Calculated properties

a-InGaZnO4 (low density, 4.75 g/cc), Ga atom (bonded to 4 O; 3.42 Å from the defect) at an O vacancy (charge +2; the missing O was bonded to 1 In, 1 Ga and 1 Zn; nearest metals Ga at 2.1 Å, In at 2.5 Å, Zn at 2.5 Å, In at 3.3 Å and Ga at 3.4 Å) / HSE06 on r2SCAN geometries (remark: such values missed their lab check; a learned potential made the glass) / nuclear quadrupole coupling constant C_Q of ⁷¹Ga: -12.4 MHz
amorphous SiO2 with 4.1 OH per 100 Å² of surface, reaction [C8H11O2Si]* + Ru(tmm)(CO)3 → [C8H11O2Si]Ru(tmm)(CO)2* + CO (Ru(tmm)(CO)3 = tricarbonyl(trimethylenemethane)ruthenium) at a full inhibitor layer of trimethoxy(phenyl)silane (bound by SiPh(OMe)3 + H* → SiC8H11O2* + CH4O; 2.1 per nm²), less one molecule per cell,, 1.45 nm² cell / r2SCAN+rVV10 (remark: an unconfirmed saddle; one patch of a glass that a learned potential made; the reference layer relaxed to a lower form; the slab has a lower form) / transition-state Bader charge of the reacting O atom: -1.40 e / transition-state Bader charge of the reacting Ru atom: 0.87 e / transition-state Bader charge of the reacting C atom: 1.13 e